Crystal & Symmetry & System & Theory & Calculated smallest valence-to-conduction band gap at the same k-point [eV] \\
\hline
rhombohedral Al$_{2}$NP & No. 160 & (11$\bar{2}$0) surface, 6.9 Å thick layer & HSE06 & 2.227 \\